DFT results

perovskite SrHfO3 with 2 Na for Sr and 1 O vacancy in 8 formula units, lowest arrangement found, stress-free, space group Pm by PBEsol (remark: not checked against measurements) → lowest zone-centre optical mode frequency (39-atom cell, LO–TO splitting neglected) 56 cm-1, ω_max(Γ) (optical modes, 39-atom cell, no LO-TO splitting) 878 cm-1